interstitial O at the coincidence interface of Si-terminated CoSi2(111) with Ti(0001), most stable interstitial site, one solute atom per 0.86 nm², matched at 7:12 surface cells, rotated by 10.9°, Ti strained by -2.2% and -2.2% by r2SCAN meta-GGA (remark: not checked against measurements; an idealized interface, with no sites tried inside the Ti; the partner has distorted; the host has moments that may be an artifact; the interface was relaxed in a higher electronic state) -> energy of the segregated solute minus that of the solute at an interstitial site in bulk CoSi₂ -4.91 eV
interstitial H at the Σ3 (112)[1-10] symmetric tilt grain boundary in fluorite CoSi2, most energetically favourable interstice, solute density of one atom per 1.04 nm² by r2SCAN meta-GGA (remark: not checked against measurements) -> energy of the segregated solute minus that of the solute at an interstitial site in bulk CoSi₂ -0.46 eV
interstitial H at the coincidence interface of Si-terminated CoSi2(111) with β-Si3N4(0001), 0.49 nm² of interface per solute atom, surface cell ratio 4:1, relative rotation 0°, residual Si₃N₄ strain -1.2% / -1.2% by RPBE (remark: not checked against measurements; an idealized interface, with no sites tried inside the Si3N4) -> segregation energy for the energetically preferred site, interstitial solute in bulk CoSi₂ as reference (negative = stable segregation) -1.31 eV
interstitial B at the coincidence interface of Si-terminated CoSi2(111) with N-terminated WC-type TaN(0001), most stable interstitial site, one solute atom per 0.86 nm², matched at 7:12 surface cells, rotated by 10.9°, TaN strained by -2.2% and -2.2% by r2SCAN meta-GGA (remark: not checked against measurements; an idealized interface, with no sites tried inside the TaN; a lower structure may exist; the clean interface may be only metastable) -> energy of the segregated solute minus that of the solute at an interstitial site in bulk CoSi₂ -3.01 eV